Calculated properties

A sheet of Si7C was studied in GFN1-xTB (tight binding) (remark: doubtful: the cell and its end members may not have kept one structure), where its energy of mixing E_mix from carbon and silicon in the same sheet form equals 124.2 meV/atom.